Calculated properties

Q: What does r2SCAN+rVV10 give for a 2-atom Cu cluster on β-Si3N4(10-10) with 4.5 NH2 and 4.5 NH per nm² (lowest flat-lying form) (remark: may include a change of the surface itself)?
A: The shortest Cu-Cu distance within the cluster is 2.35 Å, the shortest distance to a surface N atom is 2.11 Å, the net Bader charge on the cluster is -0.03 e, the net Hirshfeld spin moment on the cluster is 0.0 μB and the adhesion energy against the free cluster frozen in this shape (positive if bound) is 2.34 eV.

Task: estimate the HSE06 + Boltzmann transport with a constant mean free path result for LuCuSn [P63mc] (r2SCAN-optimized geometry) (remark: the same calculation in r2SCAN missed its lab check; the mean Hall coefficient's sign depends on the scattering that is assumed; so anisotropic that a polycrystal's value can lie far from the mean).
Answer: ordinary weak-field Hall coefficient at 295 K (negative if electron-like) (field along a) -17.8 ×10⁻¹⁰ m³/C, ordinary weak-field Hall coefficient at 295 K (negative if electron-like) (field along c) -1.14 ×10⁻¹⁰ m³/C and ordinary weak-field Hall coefficient at 295 K (negative if electron-like) (averaged over directions) -12.2 ×10⁻¹⁰ m³/C

Q: What does r2SCAN+rVV10 give for the reaction Si-O + HF → Si-F + H-O of one molecule with one Si-O bond in non-crystalline Zn2SiO4 (minimum over the sampled bonds of this type) (remark: barely checked against measurements; a learned potential made the glass; probably about 0.2 eV too low, to judge by coupled cluster on molecules; the search is unsure in glasses with a metal; the molecule may have easier ways to react; a higher saddle may lie on the way)?
A: The transition-state energy (relative to the free gas and the empty glass) is -0.63 eV.

Task: estimate the optB88-vdW//rev-vdW-DF2 result for the IrF6* + B* → IrF5* + BF* step on the (111) surface of Ir (remark: the same calculation in rev-vdW-DF2 missed its lab check; the saddle is only one stage's, and another may be higher; DFT didn't follow the whole path).
Answer: activation barrier from the separately adsorbed reactants 0.40 eV

Task: estimate the RPBE result for Al2O3 [R-3c] (corundum-type structure, in uniaxial strain normal to (0001), lateral lattice held) (remark: past the first instability in r2SCAN).
Answer: true tensile stress (at 21% tensile strain) 43.8 GPa

Task: estimate the r2SCAN + spin-orbit coupling + Boltzmann transport with a constant relaxation time result for ThCr2Si2-type BaRh2As2 [I4/mmm] (r2SCAN structure) (remark: the same calculation in r2SCAN missed its lab check on Hall coefficients for a constant mean free path; the mean Hall coefficient's sign depends on the scattering that is assumed).
Answer: ordinary weak-field Hall coefficient at 295 K (negative if electron-like) (field along a) 0.224 ×10⁻¹⁰ m³/C, ordinary weak-field Hall coefficient at 295 K (negative if electron-like) (field along c) 0.167 ×10⁻¹⁰ m³/C and ordinary weak-field Hall coefficient at 295 K (negative if electron-like) (averaged over directions) 0.205 ×10⁻¹⁰ m³/C

Q: What does r2SCAN+rVV10 give for (0001)-oriented wurtzite GaN between short-circuited titanium-terminated TiN(111) electrodes (8 cation planes thick, rock-salt TiN strained to fit the film, abrupt single-domain model, at the interface that the polarization points away from) (remark: not checked against measurements; the electrode is strained by up to 6.6%)?
A: The distance from the film's outermost cations to the electrode's first plane is 2.64 Å, the buckling of the electrode's first plane is 0.00 Å, the Bader charge of the nearer half of the electrode is 5.53 e/nm², the mean Bader charge of the film's outermost N is -1.66 e and the greatest height of the film's N beyond its outermost cations is 0.64 Å.

Task: estimate the PBE0-D3(BJ)/SMD//B3LYP-D4 result for Si–Si bond rupture in aqueous medium with OH⁻ as the etching species (silicon represented by the cluster Si(OH)3–SiH3) (1 further explicit water, etchant at 1 mol/L, associative path) (remark: this method missed its lab check; with so few waters the separated reactants lie too high, so the etchant seems too reactive).
Answer: Gibbs energy barrier at 25 °C (largest rise from the reactants or any minimum reached first) 51.0 kJ/mol and log10 of the Eyring rate per bond in s⁻¹ (25 °C, 1 mol/L of etchant) 3.9

Task: estimate the transition-state theory on rev-vdW-DF2//r2SCAN+rVV10 result for the reaction Hf(OtBu)4 → C16H35HfO4* + H* (by C-H scission; Hf(OtBu)4 = tetrakis(tert-butoxo)hafnium) on clean (111) facet of Pt (10 Pa gas pressure, 1.67 nm² cell) (remark: this method missed its lab check on sticking probabilities; assumes that the H is carried off; its electronic state is in doubt).
Answer: log10 of the net rate per site in s⁻¹, ignoring competing reactions (150 °C) 4.1, log10 of the net rate per site in s⁻¹, ignoring competing reactions (250 °C) 4.0, log10 of the net rate per site in s⁻¹, ignoring competing reactions (350 °C) 4.0 and log10 of the net rate per site in s⁻¹, ignoring competing reactions (450 °C) 3.7

Q: What does PBE0-D3(BJ)//ωB97X-D3(BJ) give for gaseous W(NH2)2 (name: diamidotungsten) (remark: a ground state's spin is unsure)?
A: The electronic energy of the triplet relative to the quintet is 0.32 eV.

Task: estimate the r2SCAN result for phosphorus at an interstitial site (P_i) in Cu [Fm-3m] (remark: a host atom left its site as it relaxed).
Answer: relaxation volume (216-site supercell) 22.5 Å³, distance from the defect atom to the nearest Cu atom 2.06 Å and Bader charge of the P defect atom -0.44 e

Q: What does r2SCAN on r2SCAN+rVV10 geometries give for an N atom (in C6H18HfN3; bonded to 2 C and Hf) of the adsorbed product of the step Hf(NMe2)4 → Hf(NMe2)3* + NMe2* on clean wurtzite ZnO(10-10) (areal coverage of 0.75 per square nanometer) (remark: the product may have lower forms)?
A: The Bader charge of N (ground state) is -1.29 e, the Bader charge of N (with the core hole, counting its charge) is -1.20 e and the adsorbate's gain of Bader electrons with the core hole (which overstates the charge transfer) is 0.26.

Task: estimate the ωB97M-V//ωB97X-D3(BJ) result for gaseous NiCl2(NHMe2) (name: dichloro(dimethylamine)nickel) (remark: not checked against measurements).
Answer: vertical electron affinity 1.78 eV, adiabatic electron affinity 1.92 eV and anion vertical detachment energy 2.06 eV

Q: What does transition-state theory on rev-vdW-DF2//r2SCAN+rVV10 give for the reaction [C4H10O3P]* + Mo(cht)(CO)3 → [C4H10O3P]Mo(cht)(CO)2* + CO (Mo(cht)(CO)3 = tricarbonyl(cycloheptatriene)molybdenum) at a full inhibitor layer of butylphosphonic acid (bound by BuPO3H2 → PC4H10O3* + ½ H2; 5.9 per nm²), less one molecule per cell, on bare Mo(110) (1.54 nm² cell, gas at 10 Pa) (remark: not checked against measurements; a structure isn't fully relaxed; from a constrained structure, not a true saddle; the reference layer relaxed to a lower form; with estimated vibrations)?
A: The Arrhenius activation energy of the reaction from the adsorbed state (250 °C) is 4.92 eV, the log10 of the rate constant of the reaction from the adsorbed state in s⁻¹ (250 °C) is -37.7 and the log10 of the reaction probability per collision (250 °C) is -51.9.

Task: estimate the PBEsol on rescaled r2SCAN geometries result for Cl trapped at a vacancy of Au in AuAl2 [Fm-3m] (remark: not checked against measurements; it has a very soft mode at the vacancy, so its vibrations are rough).
Answer: log10 of the vacancies per host atom needed to trap half of the Cl (100 °C) -35.3, log10 of the vacancies per host atom needed to trap half of the Cl (400 °C) -19.9 and log10 of the vacancies per host atom needed to trap half of the Cl (800 °C) -12.8

Q: What does ωB97M-V//ωB97X-D3(BJ) give for the gas-phase dissociative electron attachment e⁻ + CNMe → CH2NC + H⁻ (parent molecule: methyl isocyanide) (remark: not checked against measurements)?
A: The thermochemical threshold energy at 0 K is 3.27 eV.

Task: estimate the r2SCAN result for interstitial H next to interstitial N in 4H-SiC [P63mc] (4H polytype, charge +1, Cs symmetry, local vibrational mode: the highest of 5, mainly a stretch of C-H).
Answer: isotope shift of the harmonic wavenumber (D in place of the defect's H) -802.6 cm-1, harmonic H/D wavenumber ratio (D in place of the defect's H) 1.366 and isotope shift of the harmonic wavenumber (¹³C in place of ¹²C at a C 1.09 Å from the defect's H) -7.7 cm-1

Task: estimate the PBEsol result for Cl substituting for Sc at the Al3Sc(111)/N-terminated TiN(111) coincidence interface (1 solute per 0.87 nm², 1:4 surface unit cell match, twist angle 0°, TiN strain -3.4% and -3.4%) (remark: not checked against measurements; an idealized interface, with no sites tried inside the TiN).
Answer: segregation energy from a substitutional site in bulk Al3Sc (negative if bound) (most stable site) -0.91 eV

Task: estimate the rev-vdW-DF2 result for the reaction Si(CH3)(OH)* → CH3* + SiOH* on W(110).
Answer: C-Si distance in the transition state (breaking bond) 2.20 Å, magnitude of the transition state's imaginary frequency (rigid slab) 193 cm-1, net Bader charge on the adsorbate in the transition state -0.37 e and zero-point correction to the forward barrier -0.05 eV

Task: estimate the HSE06-D3(BJ)//r2SCAN+rVV10 result for bis(ethylcyclopentadienyl)ruthenium adsorbed on a full inhibitor layer of (dimethylamino)trimethylsilane (bound by SiMe3(NMe2) + H* → SiC3H9* + C2H7N; 2.8 per nm²) on Cu2O(100) model of the Cu native oxide, with 5.6 bridging OH sites per nm² (cell footprint 1.43 nm²) (remark: not checked against measurements).
Answer: molecular adsorption energy (negative if bound) -0.76 eV

Task: estimate the ωB97M-V//ωB97X-D3(BJ) result for the gas-phase dissociation MoCpMe(CO)3⁻ (rearranged) → MoCp(CO)3⁻ + CH3 (remark: not checked against measurements).
Answer: dissociation energy at 0 K 0.37 eV

Task: estimate the ωB97M(2)//PBE0-D3(BJ) result for the gas-phase reaction cyclo[C(CH3)(SiI3)CHCHCHCH] → MeCp + SiI3 (remark: not checked against measurements).
Answer: reaction enthalpy at 298 K 279.1 kJ/mol

Q: What does DD-PBE0 on HSE06 geometries give for a vacancy–arsenic defect pair (v_Si–As_Si) in low quartz (SiO2) (charge 0, spin 1/2, about C1 symmetry, nucleus: O with 1 O at 1.33 Å and 1 Si at 1.69 Å, part of the defect, 1.33 Å from the atom with the most spin)?
A: The isotropic ¹⁷O hyperfine coupling a is -33.4 MHz, the axial ¹⁷O hyperfine coupling b (A∥ = a + 2b) is -45.7 MHz, the quadrupole coupling eQVzz/h of ¹⁷O is -13.6 MHz and the net spin on the atom (in its Voronoi cell) is 0.227 electrons.

Q: What does PBEsol give for the band of the Si-H stretch of SiH bonded to three Si (one mode per cell) at the reacting site after the step GeH4(g) → GeH3* + H* (at two neighbouring top atoms (bare Si and bare Si)) on H-terminated Si(111) (apart from the reaction site) (cell covering 1.2 square nanometres) (remark: the product may have lower forms)?
A: The mean length of the stretching bonds is 1.509 Å.

Task: estimate the ωB97X-D3(BJ) result for gaseous Ti(MeCp)F3⁻ (doublet, anion of: trifluoro(methylcyclopentadienyl)titanium).
Answer: zero-point energy 3.195 eV

Task: estimate the r2SCAN-D4/SMD//B3LYP-D4 result for HF attack on a Si(OH)3-OSiH3 cluster representing SiO2 with Si–O bond rupture in aqueous medium (1 further explicit water, etchant at 1 mol/L, associative path) (remark: this method missed its lab check; the change with temperature is unreliable).
Answer: log10 of the Eyring rate per bond in s⁻¹ (80 °C, 1 mol/L of etchant) 1.9

Task: estimate the PBEsol (partly with r2SCAN force constants) + T-matrix and Boltzmann transport result for Re on Si's site in zinc-blende GeSi [F-43m] (ordered model, charge -1, no free-carrier scattering, 1e20 defects/cm³) (remark: the same calculation in r2SCAN missed its lab check on dopants that give free carriers; the real, disordered material conducts heat much less well).
Answer: reduction of the lattice thermal conductivity at 300 K 67 % and added thermal resistivity at 300 K 19 m K/kW

Task: estimate the r2SCAN+rVV10 on rescaled PBEsol geometries result for adsorbed atomic S on the (111) surface of Ag [Fm-3m] (unreconstructed, with the B step (close-packed, with a triangular microfacet), on the vicinal (332) surface with terraces 13.2 Å wide, one S per 8.6 Å of step) (remark: not checked against measurements).
Answer: binding energy to the step (from its best terrace site to its best step site, positive if it gathers at steps) 0.26 eV, change in the step energy per length (on moving the S from the terrace to the step) -30 meV/Å, log10 of the ratio of its best step site's occupancy to its best terrace site's (dilute Boltzmann estimate at 25 °C) 4.4, log10 of the ratio of its best step site's occupancy to its best terrace site's (dilute Boltzmann estimate at 200 °C) 2.8 and log10 of the ratio of its best step site's occupancy to its best terrace site's (dilute Boltzmann estimate at 400 °C) 1.9

Task: estimate the ωB97M-V/C-PCM//B3LYP-D4 result for F⁻-induced Ga–O bond scission in the Ga2O3 model cluster GaF2(H2O)-OGa(OH)2(H2O) in water (with 3 extra explicit water molecules and 1 M etchant, route where the new group first attaches to the metal) (remark: this method missed its lab check; includes the metal's uptake of water; the metal may hold too few waters; forms with a further bridge, which can be much lower, were left out).
Answer: Gibbs energy of the reactant complex relative to the separated reactants (25 °C) -26.3 kJ/mol, Gibbs energy of the first transition state relative to the separated reactants (Ga-F forms, 25 °C) -6.9 kJ/mol, Gibbs energy of the intermediate relative to the separated reactants (with the bond whole and a new group other than water on the metal, 25 °C) -57.5 kJ/mol, Gibbs energy of the second transition state relative to the separated reactants (Ga-O breaks, 25 °C) -21.1 kJ/mol and Gibbs energy of the product complex relative to the separated reactants (25 °C) -33.1 kJ/mol

Q: What does TASK give for orthorhombic PtSi (remark: not checked against measurements; the lattice has imaginary phonons at 295 K in one or more functionals)?
A: The ballistic conductance per area (across the (001) plane) is 0.400 ×10¹⁵ S/m², the ballistic conductance per area (across the (100) plane) is 0.492 ×10¹⁵ S/m², the ballistic conductance per area (across the (010) plane) is 0.431 ×10¹⁵ S/m², the ballistic conductance per area (across the (110) plane) is 0.447 ×10¹⁵ S/m², the ballistic conductance per area (across the (101) plane) is 0.477 ×10¹⁵ S/m² and the ballistic conductance per area (across the (011) plane) is 0.442 ×10¹⁵ S/m².

Q: What does LDA on r2SCAN+rVV10 geometries give for (0001)-oriented wurtzite AlN between short-circuited nitrogen-terminated NbN(111) electrodes (single-domain film of 8 cation layers, sharp interfaces, rocksalt NbN electrodes strained to the film lattice) (remark: not checked against measurements; an electrode reconstructed)?
A: The out-of-plane electric field in the film (negative if it opposes the polarization) is -4.8 MV/cm.

Q: What does r2SCAN+rVV10//rev-vdW-DF2 give for the reaction cyclo[CH2CH2CH2CH2CH2]* → cyclo[CH2CH2CH2CH2CH]* + H* on Si-terminated ZrSi2(021) (axes c < a < b) (remark: the same calculation in rev-vdW-DF2 missed its lab check; the barrier may be too low, as DFT didn't follow the whole path)?
A: The activation barrier from the adsorbed reactant is 1.21 eV and the energy of the transition state relative to the gas-phase reactant is 0.79 eV.